DFT results

Compound  Symmetry  Case  Theory  Remark  Result
SnTiNb$_2$S$_8$  -  $\mathrm{V_{S}}^{0}$ center (site 6 of 8) in a sheet, 36-atom supercell  DFT-r2SCAN  -  vertical distance between the top and bottom atoms 3.256 Å; average outward breathing displacement of the defect's nearest neighbours 0.283 Å; largest displacement of a host atom 0.403 Å
YInI$_6$  -  $\mathrm{V_{Y}}^{0}$ center in a sheet, 32-atom supercell  DFT-HSE06  -  vertical distance between the top and bottom atoms 3.663 Å; average outward breathing displacement of the defect's nearest neighbours -0.223 Å; largest displacement of a host atom 0.642 Å
InPd$_4$Sb$_3$  -  thin film exposing the (010) face, approximately 11 Å thick, indexed in the unit cell of the ordered structure  DFT-PBEsol  doubtful: the cells may differ in a second way, such as a distortion that only some of them made, so their differences needn't come from the stated change  vertical distance between the top and bottom atoms 10.67 Å
SnTeS$_4$  Pmn2$_1$, No. 31  2D slab, 4 layers thick  r²SCAN+D3(BJ)  doubtful  vertical distance between the top and bottom atoms 20.77 Å; mean layer spacing 5.909 Å
ZrS3  -  Cl substituting for S (3-fold site) in a sheet, 4.17% Cl  DFT-r2SCAN  -  vertical distance between the top and bottom atoms 5.952 Å; mean shortest interatomic distance from the doping site 2.616 Å; change in the in-plane area per atom -0.692 %
Pt$_3$Au$_2$  -  thin film exposing the (0001) face, thickness ≈ 12 Å, indexed as {111} in the underlying cubic cell, Pd substituted for the outermost Pt  DFT-PBEsol  doubtful  vertical distance between the top and bottom atoms 9.289 Å
MoTe$_2$  -  $\mathrm{Al_{Mo}}$ center in a sheet, dopant: Al, 25%  DFT-r2SCAN  -  vertical distance between the top and bottom atoms 3.601 Å; average distance from the dopant site to its 6 nearest neighbors 2.803 Å; change in the in-plane area per atom 5.657 %
ZrTi2SnSe8  -  neutral Se vacancy (next to 1 Sn and 2 Ti) in a sheet, 24-atom cell  DFT-r2SCAN  -  vertical distance between the top and bottom atoms 3.351 Å; average outward breathing displacement of the defect's nearest neighbours 0.213 Å; largest displacement of a host atom 0.476 Å